| Formula | Symmetry | Method | Result |
|---|---|---|---|
| scandium oxide Sc$_{5}$O$_{7}$ | C2/m | r²SCAN | mean atoms-in-molecules (AIM) basin volume for Sc 8.6 Å³; mean atoms-in-molecules (AIM) basin volume for O 12.6 Å³ |
| silver rhodium fluoride Ag$_{5}$Rh$_{2}$F$_{12}$ | C2/m | r²SCAN | mean atoms-in-molecules (AIM) basin volume for Ag 18.3 Å³; mean atoms-in-molecules (AIM) basin volume for Rh 12.1 Å³; mean atoms-in-molecules (AIM) basin volume for F 13.2 Å³ |
| yttrium copper cobalt oxide YCu$_{3}$Co$_{4}$O$_{12}$ | Im$\bar{3}$ | r²SCAN+U | mean atoms-in-molecules (AIM) basin volume for Y 11.1 Å³; mean atoms-in-molecules (AIM) basin volume for Cu 8.4 Å³; mean atoms-in-molecules (AIM) basin volume for Co 6.9 Å³; mean atoms-in-molecules (AIM) basin volume for O 9.5 Å³ |
| paraelectric SbSI | - | r²SCAN+rVV10 | mean atoms-in-molecules (AIM) basin volume for Sb 22.9 Å³; mean atoms-in-molecules (AIM) basin volume for S 26.2 Å³; mean atoms-in-molecules (AIM) basin volume for I 41.0 Å³ |
| Rb2TlInF6 | Fm-3m | r²SCAN | mean atoms-in-molecules (AIM) basin volume for Rb 29.6 Å³; mean atoms-in-molecules (AIM) basin volume for Tl 26.9 Å³; mean atoms-in-molecules (AIM) basin volume for In 11.0 Å³; mean atoms-in-molecules (AIM) basin volume for F 17.8 Å³ |
| Tl$_{4}$UO$_{2}$(PO$_{4}$)$_{2}$ | P4$_{2}$/nmc | r²SCAN | mean atoms-in-molecules (AIM) basin volume for Tl 29.0 Å³; mean atoms-in-molecules (AIM) basin volume for U 14.8 Å³; mean atoms-in-molecules (AIM) basin volume for P 2.9 Å³; mean atoms-in-molecules (AIM) basin volume for O 16.1 Å³ |
| La$_{2}$Cu$_{2}$AsO$_{2}$Te | P4mm | r²SCAN | mean atoms-in-molecules (AIM) basin volume for La 19.9 Å³; mean atoms-in-molecules (AIM) basin volume for Cu 14.4 Å³; mean atoms-in-molecules (AIM) basin volume for As 25.6 Å³; mean atoms-in-molecules (AIM) basin volume for O 13.4 Å³; mean atoms-in-molecules (AIM) basin volume for Te 34.6 Å³ |
| SmNiZn intermetallic | P$\bar{6}$2m | r²SCAN | mean atoms-in-molecules (AIM) basin volume for Sm 18.7 Å³; mean atoms-in-molecules (AIM) basin volume for Ni 18.5 Å³; mean atoms-in-molecules (AIM) basin volume for Zn 17.5 Å³ |
| CsRbCuAs | Ama2 | r²SCAN+rVV10 | mean atoms-in-molecules (AIM) basin volume for Cs 36.9 Å³; mean atoms-in-molecules (AIM) basin volume for Rb 29.4 Å³; mean atoms-in-molecules (AIM) basin volume for Cu 23.8 Å³; mean atoms-in-molecules (AIM) basin volume for As 38.4 Å³ |
| ScBeB4 | Pbam | r²SCAN | mean atoms-in-molecules (AIM) basin volume for Sc 9.2 Å³; mean atoms-in-molecules (AIM) basin volume for Be 2.0 Å³; mean atoms-in-molecules (AIM) basin volume for B 9.9 Å³ |
| CaTiRuO6 | P-3 | r²SCAN | mean atoms-in-molecules (AIM) basin volume for Ca 12.2 Å³; mean atoms-in-molecules (AIM) basin volume for Ti 6.9 Å³; mean atoms-in-molecules (AIM) basin volume for Ru 9.3 Å³; mean atoms-in-molecules (AIM) basin volume for O 14.0 Å³ |
| yttrium cobalt boride Y$_{3}$Co$_{13}$B$_{2}$ | P6/mmm | r²SCAN | mean atoms-in-molecules (AIM) basin volume for Y 14.0 Å³; mean atoms-in-molecules (AIM) basin volume for Co 13.2 Å³; mean atoms-in-molecules (AIM) basin volume for B 8.4 Å³ |